Computed values

hexagonal Ba3Ca4H12BrCl (space group No. 174), (21-30) face / r2SCAN meta-GGA / surface energy: 0.46 J/m2
cubic Cu11ZnGa4 (space group No. 221) / r2SCAN meta-GGA / shear modulus: 35 GPa / Young's modulus: 96 GPa
Zr8O3N (space group C2/m) / r2SCAN meta-GGA / shear modulus: 100 GPa / Young's modulus: 251 GPa
rhombohedral GeAs2Te4 (space group No. 166) / r2SCAN+D4 / net magnetic moment: 0.00 μB/atom
AgHgZnGaSe4 (space group I-4) / DD-r2SCANH with spin-orbit coupling / calculated band gap: 1.16 eV
tetragonal Li2CoN (space group No. 123) / r2SCAN meta-GGA / mean surface energy of the equilibrium shape: 0.88 J/m² / share of the equilibrium shape on its main form of face: 60 % / flatness of the equilibrium shape: 1 / elongation of the equilibrium shape: 1.68 / sphericity of the equilibrium shape: 0.87 / formation energy of a 5 nm particle: -0.236 eV per atom
triclinic Sr16PdCr7W8O48 (space group No. 2) / r2SCAN+U / largest atomic moment: 2.39 μB / magnetisation: 0.17 T / lead of parallel spins over the best other order: -85 meV per magnetic atom
orthorhombic VO(AsO4) (space group No. 62) / r2SCAN+rVV10 / density: 3.90 g/cm³ / energy above competing phases: 8 meV/atom / cohesive energy: 5.07 eV/atom
Fe3Zn (space group Fm-3m), (110) surface, slab: large / RPBE / adsorption energy of H by RPBE: -0.64 eV / adsorption energy of N by RPBE: -0.96 eV / adsorption energy of H less that of N by RPBE: 0.33 eV
orthorhombic Al18AsN17 (space group No. 26), neutral nitrogen vacancy, nitrogen-rich environment / r2SCAN meta-GGA / formation energy: 5.15 eV
Mn2Rh2Sb (space group P4/nmm) / r2SCAN meta-GGA / density: 8.64 g/cm³ / energy above competing phases: 29 meV/atom / cohesive energy: 4.44 eV/atom / states at Fermi level: 0.32 per eV per atom
In3TaTe4 (space group I-43m), (110) surface / r2SCAN meta-GGA (remark: may be polar) / surface energy: 0.31 J/m2
rhombohedral ordered Ta0.5Nb1.5O3 (space group No. 148), (10-11) face / r2SCAN meta-GGA (remark: on (10−11), next to Ta) / barrier to splitting gaseous CH4 in r2SCAN: 0.78 eV / barrier to splitting adsorbed CH4 in r2SCAN: 1.01 eV / transition-state energy for splitting CH4 in r2SCAN: 0.78 eV / energy of CH4's fragments side by side in r2SCAN: -0.35 eV
Mn2Al2Si (space group P4/nmm) / r2SCAN meta-GGA / largest atomic moment: 2.56 μB / magnetisation: 0.84 T / size of the spin polarisation at Fermi level: 33 % / lead of parallel spins over the best other order: 4 meV per magnetic atom
LiZn8GaSe2S8 (space group P21), (001) surface / r2SCAN meta-GGA / semilocal ionisation energy: 5.89 eV / semilocal electron affinity: 3.63 eV
monoclinic Ti19N21 (space group No. 8), (20-1) face / r2SCAN meta-GGA / surface energy: 1.64 J/m2
tetragonal Nb3N2 (space group No. 139), (001) face, sites: 1 / RPA, on RPBE's structures / adsorption energy of CO in the RPA: -0.56 eV
orthorhombic Sr2RuO5 (space group No. 62) / r2SCAN meta-GGA / bulk modulus: 100 GPa
monoclinic WO2 / r2SCAN+U / formation energy: -1.95 eV/atom; vs observed: formation enthalpy -590 kJ/mol (298 K)
orthorhombic perovskite NdGaO3 / r2SCAN meta-GGA (remark: without LO-TO splitting) / highest zone-center phonon frequency: 687 cm-1
orthorhombic Co3Ni2Ir (space group No. 38) / r2SCAN meta-GGA / largest atomic moment: 2.07 μB / magnetisation: 1.35 T / size of the spin polarisation at Fermi level: 60 % / lead of parallel spins over the best other order: 128 meV per magnetic atom
triclinic MoSn15Ge31Si16As (space group No. 1) / r2SCAN meta-GGA / bulk modulus: 69 GPa
WNiPt (space group Ama2), (011) surface, no spin / r2SCAN meta-GGA / surface energy: 2.92 J/m2
monoclinic Rb3Sc8S12 (space group No. 12), (13-3) face / r2SCAN+rVV10 / work function: 2.81 eV
cubic Cd27Te23Se4 (space group No. 216) / r2SCAN+rVV10 / volume: 33.6 Å³/atom
Sr2AuO2Cl (space group R-3m), (0001) surface / r2SCAN meta-GGA / surface energy: 0.54 J/m2
monoclinic Ni2Rh3 (space group No. 11) / r2SCAN meta-GGA / largest atomic moment: 1.13 μB / magnetisation: 0.96 T / size of the spin polarisation at Fermi level: 54 % / lead of parallel spins over the best other order: 27 meV per magnetic atom
Be3BPON4 (space group P21) / r2SCAN+rVV10 / shear modulus: 216 GPa / Young's modulus: 507 GPa
trigonal Ir2Be (space group No. 164) / r2SCAN+rVV10 / volume: 12.4 Å³/atom
orthorhombic Ru2Re3O12 (space group No. 35) / r2SCAN meta-GGA / shear modulus: 97 GPa / Young's modulus: 252 GPa
monoclinic CuAu2V3O12 (space group No. 15) / r2SCAN+U / density: 4.83 g/cm³ / energy above competing phases: 70 meV/atom
(NO2)8(ClF6)(PF6)7 (space group Cmmm) / HSE06+D3 / volume: 12.6 Å³/atom